Simulation summary

With r²SCAN+rVV10, we obtain for C$_{16}$H$_{6}$Cl$_{2}$N$_{4}$ (space group P2$_{1}$/c) a ΔE(VB1–VB2) of 0.00 eV.